amorphous InGaZnO4 generated with a cooling rate of 270 K/ps, O atom (neighbours Ga at 1.87 Å (which has 4 O), In at 2.07 Å (5 O), In at 2.14 Å (5 O); 2.31 Å from the defect) at an O vacancy holding one H (charge +1; as H on metal; the missing O was bonded to 2 In and 1 Ga; nearest metals Ga at 1.9 Å, In at 2.1 Å, In at 2.5 Å, Ga at 3.5 Å and In at 3.5 Å) by LAK on r2SCAN geometries (remark: such values missed their lab check; a learned potential made the glass) => ¹⁷O quadrupolar coupling constant C_Q 4.78 MHz, quadrupole asymmetry parameter η 0.22